First-principles data

[r2SCAN] Ca2AgFeO3Se (P4/nmm): hole mass (in the ab plane) = 0.62 m_e
[r2SCAN+rVV10] monoclinic C₄₈H₂₆S₂ (#5): hole mass (at 2° from a) = 1.6 m_e, hole mass (along b) = 1.8 m_e
[r2SCAN+U] monoclinic Cr1 F9 Ti2 (#5): hole mass (along a) = 4.8 m_e, hole mass (along b) = 14 m_e
[r2SCAN+U] trigonal Ba1 Mn1 O6 U1 (#149): hole mass (in the ab plane) = 5.7 m_e, hole mass (along c) = 5.1 m_e
[r2SCAN] tetragonal Ag1 Al1 Ge1 S4 (#82): hole mass (in the ab plane) = 1.5 m_e, hole mass (along c) = 2.9 m_e
[r2SCAN] monoclinic Ba2 H4 Ni1 (#15): hole mass (at 5° from a) = 1.8 m_e, hole mass (at 5° from the normal to the ab plane) = 2.0 m_e, hole mass (along b) = 11 m_e
[r2SCAN+U+rVV10] trigonal As1 I6 Mn1 Tl1 (#149): hole mass (in the ab plane) = 1.4 m_e, hole mass (along c) = 0.76 m_e
[r2SCAN+U+rVV10] triclinic C₅H₆N₂NiO₆ (#2): hole mass (along c) = 0.66 m_e, hole mass (at 17° from b) = 19 m_e